DFT-r2SCAN gives an O atom (bonded to 1 In and 2 Ga; to 1 In and 3 Ga without the defect; 2.71 Å from the defect) at an O vacancy holding one H (charge +1; as H on metal; the missing O was bonded to 1 In and 2 Ga; nearest metals Ga at 1.7 Å, In at 2.2 Å, Ga at 2.8 Å, In at 3.4 Å and Ga at 3.6 Å) in amorphous InGaO_x (In/Ga = 1/1) (remark: such values missed their lab check; a learned potential made the glass; includes a lasting rearrangement of the glass) a ¹⁷O QCC (C_Q) of 5.36 MHz and a ηQ of 0.24.
HISS predicts that near-interfacial V_O in an amorphous Al₂O₃/In₃GaZn₂O₈ bilayer, both layers amorphous (within a-Al₂O₃, 3.2 Å beyond interface 2, first shell of 3 Al) (remark: one site in one model; shallow levels aren't counted; a nearby site is lower; a lower state of another sort isn't counted; a lower structure may be missing) has a stable charge state q for any EF in the a-In₃GaZn₂O₈ gap of 2 e.
r2SCAN on r2SCAN+rVV10 geometries gives a C atom (bonded to 3 H and C) of intact adsorbed EtSH on O-covered Ir(111) (0.25 ML, fcc sites, 2×2) (adsorbate coverage of 0.98 per nm²) a ground-state QTAIM charge of C of 0.00 e.
r2SCAN-D4//ωB97X-D3(BJ) predicts that the gas-phase protolysis MoO2Cl2 + CH3CH(CH3)OH → MoO2(CH3CH(CH3)O)Cl + HCl (remark: the same calculation in ωB97M-V missed its lab check on transition metals' reaction enthalpies) has a ΔHr(T = 298 K) of -6.2 kJ/mol.
r2SCAN+rVV10//rev-vdW-DF2 gives the conversion of adsorbed NiCl₂ and adsorbed hydrogen into adsorbed NiCl and adsorbed HCl on Al/Ni-terminated NiAl(110) (remark: this method puts whole depositions too far uphill) an energy of reaction with all species adsorbed separately of 1.51 eV.
DFT-HSE06 gives C on the Al site in AlAs₄In₃ [P4̄3m] (ordered phase of the alloy) (remark: this method missed its lab check) a most positive thermodynamically stable charge state of 1 e and a q_min (lowest stable charge state) of 0.00 e.
r2SCAN+rVV10 gives SiH3(NMe2) adsorbed on hydroxylated hexagonal La2O3(0001), with 10.0 OH per nm² (coverage 0.83 per nm², intact) (remark: not checked against measurements; one of several forms of this termination; the surface is metastable, as it has a lower form) an adsorption energy (negative if bound) of -0.97 eV.
TASK on r2SCAN geometries gives diamond-structure Si (Fd-3m) in which As replaces 1.85% of the atoms (N_As = 9.2×10²⁰ cm⁻³) (periodically doped with neutral impurities, r2SCAN cell parameters from before doping, excluding SOC) (remark: not checked against measurements) a number of free electrons donated by each dopant atom of 1.
ωB97X-D3(BJ) predicts that gaseous Ti(iPr)(OMe)3⁻ (doublet, anion of: isopropyltrimethoxotitanium) has a distance from central Ti to ligand C of 2.180 Å, a shortest distance from the central titanium atom to a ligand oxygen atom of 1.900 Å, a longest centre–ligand distance r_max(Ti–O) of 1.928 Å, a smallest C–Ti–O bond angle of 103 degrees, a widest C–Ti–O angle of 106 degrees and a smallest ∠(O–Ti–O) of 108 degrees.
DFT-r2SCAN gives grain boundary diffusion of Pd along the Σ5 (310)[001] symmetric tilt grain boundary in fcc Au (remark: this method missed its lab check; may depend on the cell's width) a solute segregation energy from the preferred site in bulk gold (negative for binding) of 0.04 eV.
B3LYP-D4/C-PCM with 12 explicit outer waters gives aqueous [Ti(C2H4NO2)(OH)3(H2O)] (octahedral, singlet, ligand bound by 1 O on N and 1 carbonyl O, protonated at amide N; ligand, in any protonation state: acetohydroxamate) a mean bond length from Ti to the ligand's O on N of 2.033 Å, a mean bond length from Ti to the ligand's carbonyl O of 2.145 Å, a mean Ti–OH bond distance of 1.853 Å, an average titanium–water bond length of 2.200 Å, a number of solute–outer water hydrogen bonds with the solute as donor of 6 and a no. of H-bonds accepted from outer H₂O of 5.
rev-vdW-DF2 gives the band of the Zn-O stretch of OH bonded to Zn (mixed with the torsion of OH bonded to Zn; 4 modes per cell) on hydroxylated wurtzite ZnO(10-10), with 3.0 terminal OH, 3.0 bridging OH and 3.0 H2O per nm² (1.3 nm² cell) (remark: such values missed their lab check in r2SCAN+rVV10) a mean harmonic wavenumber weighted by IR intensity of 463 cm-1.